Simulation summary

Ag (silver), P at a substitutional site (P$_\text{Ag}$) | DFT-PBEsol (remark: this method missed its lab check) | isotropic elastic dipole (positive for lattice expansion): -0.8 eV